Computed values

crystal  system  theory  remark  NQCC C_Q for ¹⁷O [MHz]  asymmetry parameter of the nuclear quadrupole interaction
amorphous InGaZnO4 (cooled at 270 K/ps)  O atom (bonded to 1 Ga and 2 Zn; to 1 Ga and 3 Zn without the defect; 2.72 Å from the defect) at an O vacancy holding one H (charge -1; as H on metal; the missing O was bonded to 2 In and 1 Ga; nearest metals Zn at 1.5 Å, In at 1.9 Å, Zn at 2.1 Å, Zn at 2.6 Å and Ga at 3.0 Å)  r2SCAN  such values missed their lab check; a learned potential made the glass; metals trap two of the electrons, and in HSE06 such forms are almost never as stable as charge +1; includes a lasting rearrangement of the glass  5.36  0.72